Computed values

Within ωB97X-D3(BJ), gaseous BCl(AsH3) (name: (arsine)chloroboron) (remark: the neutral has a lower form) is found to have a B–Cl separation of 1.716 angstrom, a B–As separation of 3.087 angstrom and an As–B–Cl valence angle of 111 °.

A free-standing [100] NW (diameter 0.79 nm) of Mo$_3$Al [Pm$\bar{3}$n] (16 atoms per repeat, as Al4Mo12, 300 K, current along the wire) was studied in RPBE on rescaled r²SCAN geometries (remark: not checked against measurements), where its conductance in the ballistic limit equals 6.39 G₀, its Sharvin conductance per unit area equals 0.994 ×10¹⁵ S/m², its conductance per unit cross section relative to bulk in the ballistic limit equals 1.76, its conductivity relative to bulk at the same constant relaxation time equals 1.39 and its relative contribution of the majority spin channel to the total ballistic conductance equals 58 %.

Within r²SCAN+rVV10, a free-standing (111) film of 5 cation layers cut from cubic P-43m ZrO2 (with 2 H2O taken up on each face per 45 Å² cell) (remark: not checked against measurements; the film left that phase as it relaxed, and what it became depends on the search; sensitive to the arrangement of H) is found to have a mean d(M–O_3c) on the lower-E$_{vac}$ face of 2.16 angstrom, a mean Bader charge on O atoms coordinated by 3 cations on the lower-vacuum-level face of -1.33 e, a mean d(M–O_4c) on the lower-E$_{vac}$ face of 2.25 angstrom, a mean Bader charge on O atoms coordinated by 4 cations on the lower-vacuum-level face of -1.35 e, an average bond length of OH bonded to 1 cation on the surface with the lower vacuum level of 2.05 angstrom and a mean q$_{Bader}$ of OH bound to 1 cation (face with lower E$_{vac}$) of -0.67 e.

Within PBEsol + Kubo-Greenwood, randomly distributed N vacancies in W$_2$N [I4$_1$/amd] (12.0 per 100 lattice sites, or 36% of the N sites, atoms at rest, averaged over directions) (remark: not checked against measurements) is found to have a residual electrical resistivity of 90.4 μΩ·cm and a specific residual resistivity of the defects ρ$_0$/c of 7.5 μΩ cm per % of sites.

Within rev-vdW-DF2//r²SCAN+rVV10, the reaction Al-O-H* + Hf(NMe2)4 → Al-O-Hf(NMe2)3* + HNMe2 (next cycle's ligand exchange; following O-H* + AlMe3 → O-AlMe2* + CH4 and then O-AlMe2* + H2O → O-AlMe(OH)* + CH4 and then O-AlMe(OH)* + H2O → O-Al(OH)2* + CH4; the grafted Al is bonded to one O and one OH of the surface) on α-cristobalite SiO$_2$(101) terminated by 4.9 non-geminal single silanol groups per nm² (1.63 nm² cell) (remark: not checked against measurements; other bonds change too) is found to have an overall reaction energy, from separated reactants to separated products of -0.57 eV, a reaction energy from separated reactants to adsorbed products, before desorption of -2.06 eV and a desorption energy of the gaseous product of 1.49 eV.

the second activated complex formed when an aqueous OH⁻ ion cleaves the germanium–silicon bond of the SiGe model compound GeF$_3$-SiH$_3$ (3 further explicit waters, etchant at 1 mol/L, associative path; at this point: Ge-O forms, Ge-Si breaks and H transfer) was studied in ωB97M-V/SMD//B3LYP-D4, where its Wiberg bond index of the Ge–Si bond to the leaving group equals 0.12, its net atomic charge of the germanium centre from intrinsic atomic orbitals equals 1.83 e, its IAO partial charge of the leaving silicon atom equals -0.16 e and its Wiberg bond order (WBO) of the forming germanium–oxygen bond equals 0.52.

Within DFT (PBEsol), the point defect Ti$_\text{i}$ in Ti$_5$Si$_3$ [P6$_3$/mcm] (remark: the same calculation in r2SCAN missed its lab check on diffusion in compounds; its lowest form is Ti on Si's site plus Si interstitial; a lower path may exist) is found to have an E$_m$ in the basal plane of 2.65 eV, a Q⊥c (formation plus migration), stoichiometric crystal at 300 °C of 5.10 eV and a migration energy in the basal plane, referenced to the lowest-energy metastable state on the migration path of 2.48 eV.

A Mo atom (in ClMoO2; bonded to 2 O and Cl, and to Si of the surface) of the adsorbed product of the step MoO2Cl2 → MoO2Cl* + Cl* on clean Si(100)-p(2×2) surface with asymmetric dimers (coverage 0.85 per nm²) was studied in PBEsol ΔSCF on r²SCAN+rVV10 geometries (remark: not checked against measurements; the product may have lower forms; less sure, as electrons probably drifted into a level that the hole pulls down; about the mean of a spin-split line; less sure for a transition metal in a compound), where its Mo 3d5/2 binding energy shift with respect to Mo bound to 2 O and 2 Cl atoms in gaseous MoO$_2$Cl$_2$ equals -4.80 eV.

Within ωB97M-V//ωB97X-D3(BJ), the reaction GaCl(OH)(g) + e⁻ → Ga(OH)⁺(g) + Cl(g) + 2e⁻ (remark: not checked against measurements) is found to have a thermodynamic threshold energy at 0 K of 11.71 eV.

Within RPBE, ZrCuGa [P6$_3$/mmc] (remark: not checked against measurements; the lattice has imaginary phonons at 295 K in one or more functionals) is found to have a total Fermi surface area, summed over both spins of 28.5 Å⁻², an average Fermi velocity of 3.87 ×10⁵ m/s and a Fermi-level DOS per atom of 0.931 states/(eV atom).

Within ωB97M-V//ωB97X-D3(BJ), the gas-phase ion-pair formation e⁻ + Zr(OH)4 → Zr(OH)3⁺ + OH⁻ + e⁻ (remark: not checked against measurements) is found to have a thermodynamic threshold energy at 0 K of 10.00 eV.

a t-HfO$_2$ (112) slab in vacuum (P42/nmc, 8 cation layers) (indexed on a 3.6 × 3.6 × 5.2 Å cell, with 3 HCl taken up on each face per 36 Å² cell) was studied in PBEsol on r²SCAN+rVV10 geometries (remark: not checked against measurements; it may have no barrier to the lower form; sensitive to the arrangement of H; only metastable), where its absolute difference in E$_{vac}$ between the top and bottom surfaces equals 0.00 eV.